[HSE06 hybrid DFT] substitutional S on the Si site with added H near the Si₃N₄/Si(001) interface, 3.3 angstroms inside the silicon from interface 1 (remark: one site in one model; one charge is only metastable; this method missed its lab check): thermodynamic transition level ε(+3/+1) relative to the Si valence band maximum = -0.27 eV, thermodynamic transition level ε(+2/+1) relative to the Si valence band maximum = -0.74 eV
[TASK] substitutional B on the Si site with added H near the HfO₂/Si(001) interface, 0.0 Å deep in a-HfO₂ from interface 1 (top (001) surface of Si) (remark: one site in one model; one charge is only metastable; the passivant doesn't stay bonded at the defect; the same calculation in HSE06 missed its lab check): thermodynamic transition level ε(0/-1) relative to the Si valence band maximum = 2.00 eV, thermodynamic transition level ε(0/-2) relative to the Si valence band maximum = 1.04 eV